We ran WC on a (110) slab of ZrNi2Ga (ca. 8 Å thick, outermost gallium exchanged for indium) and found that its calculated band gap is 0.00 eV.
When Ac2Cd2AsPO2 [Imma] is calculated with TASK, the calculated band gap is 2.01 eV.
When CdZn4SeTe4(11-20) [R3m, no. 160] (thickness t = 6.4 Å) is calculated with HSE06 hybrid DFT, the calculated band gap is 2.54 eV.
When BaSrZn4AlSn3 [I212121, no. 24] is calculated with optB88-vdW, the calculated band gap is 0.00 eV.
We ran DFT (PBEsol) on BaCoNiP2 [I-4m2, no. 119] and found that its calculated band gap is 0.00 eV.
Experiment gives bulk GaAs0.5Sb0.5 (alloy, F-43m) a band gap of 0.81 eV. We ran HSE06 hybrid DFT on Ga2AsSb(001) [P21, no. 4] (thickness t = 10.9 Å) and found that its calculated band gap is 0.00 eV.
When MgLaCu2Ga2 [P-3m1, no. 164] is calculated with HISS, the calculated band gap is 0.00 eV.
When Sc2InN3(100) [P4/nmm, no. 129] (thickness t = 4.8 Å) is calculated with r2SCAN meta-GGA, the calculated band gap is 0.00 eV.